Simulation summary

With r²SCAN+rVV10, we obtain for polar orthorhombic (Pca21) Hf0.5Zr0.5O2 with Mg on 3.12% of the cation sites and Ta on 6.25% of the cation sites (stress-free, one quasi-random Zr15Hf14Ta2MgO64 cell, single domain, axis 1 the long one and 3 along the polarization as counted from fluorite) (remark: not checked against measurements) a stiffness coefficient C44 of 91 GPa, a stiffness coefficient C55 of 91 GPa and a stiffness coefficient C66 of 129 GPa.